Calculated properties

r²SCAN gives the (111) facet of YRh$_3$C (Pm$\bar{3}$m, #221) (terminated by half a plane of C, with YRh$_3$ beneath) a workfunction of 4.5 eV.
r²SCAN gives the (011) facet of SrCa$_2$Zn$_4$ (Immm, #71) (Sr-terminated, with Zn beneath) a workfunction of 2.6 eV.
r²SCAN predicts that the (021) surface of ScCoSi2 (Cmcm) (ending in Sc over Si) has a workfunction of 3.5 eV.
r²SCAN predicts that the (210) facet of Ta$_2$Ge (Pnma, #62) (Ge-terminated, with Ta beneath) has a workfunction of 4.5 eV.
r²SCAN gives the (010) facet of Ca$_6$Zn$_2$O (P2$_1$/c, #14) (Ca-terminated, with Ca and Zn beneath) a workfunction of 2.6 eV.
Experimentally, SiC (phase not stated) has a work function of 3.5 eV (apparent (Richardson) work function, thermionic emission). r²SCAN predicts that the (01$\bar{1}$2) facet of 33R-SiC (R3m, #160) (C-terminated, with Si, C, Si (out of SiC) and C beneath) has a workfunction of 5.2 eV.
r²SCAN gives the (11$\bar{2}$0) facet of SrNi$_2$Al$_9$ (P6/mmm, #191) (terminated by half a plane of Al, with 2 Al and SrNi$_2$Al$_3$ beneath) a workfunction of 4.4 eV.
r²SCAN predicts that the (100) facet of BaVO$_3$ (Pm$\bar{3}$m, #221) (BaO-terminated, with VO$_2$ beneath) has a workfunction of 1.2 eV.